Computed values

We ran r2SCAN on a (010)-oriented In3PAsSb surface [Imm2] (4.4 Å slab) and found that its surface energy is 0.44 J/m². We ran PBE on a (010)-oriented NbLaBa2O6 surface [C2/m] (6.1 Å slab) and found that its surface energy is 0.83 J/m². When a (010)-oriented Pd3Rb2Se4 surface [Fddd] (5.7 Å slab) is calculated with revPBE (remark: doubtful: it includes the strain energy of another functional's geometry), the surface energy is 0.59 J/m². We ran vdW-DF-cx on a (010)-oriented IrTiSi2 surface [Pmc2_1] (4.6 Å slab) (remark: doubtful: it includes the strain energy of another functional's geometry) and found that its surface energy is 1.95 J/m².